compound & space group & case & method & remark & E$_{strained}$ − E$_{unstrained}$ [meV per atom] \\
\hline
Al$_{2}$Cu & P$\bar{3}$m1, trigonal & (0001) plane strained biaxially by -1.2% & GGA-PBE & doubtful & 2.685 \\